* C₂₆H₁₆N₈O₄ in P1̄, no. 2: r²SCAN+rVV10 average net Bader charge per C atom 0.43 e, average net Bader charge per H atom 0.26 e, average net Bader charge per O atom -1.20 e, average net Bader charge per N atom -1.32 e
* Sc₂Br₂Cl in C2/m, no. 12: r²SCAN+rVV10 hole effective mass mh* at 25° to the [101] axis 2.0 m₀, hole effective mass along b 4.1 m₀, hole effective mass mh* at 5° to the [101̄] axis 19 m₀
* LaZn₂AlGe in P4/nmm, no. 129: DFT-r2SCAN La-5d N(EF) per eV per La atom 0.42, La-4f N(EF) per eV per La atom 0.099, Zn-3d N(EF) per eV per Zn atom 0.007, Al-3p N(EF) per eV per Al atom 0.16, Ge-4s N(EF) per eV per Ge atom 0.019, Ge-4p N(EF) per eV per Ge atom 0.098
* Sc2Zr3NbN6 in C2/m: DFT-r2SCAN C11 470 GPa, C12 134 GPa, C13 156 GPa, C22 470 GPa, C23 158 GPa, C33 449 GPa